DFT results

According to rVV10, triclinic PtTeSe4 in P-1 has a volume of 25.7 Å³ per atom. At the DFT (r2SCAN) level, tetragonal LiLaO2 in P4/nmm shows a volume of 14.4 Å³ per atom. According to PET-OMAD-S (machine-learned potential), orthorhombic Hf3TiN in Amm2 has a volume of 17.1 Å³ per atom. According to DFT (r2SCAN), LiAl3Cu12 in Im-3m has a volume of 12.0 Å³ per atom.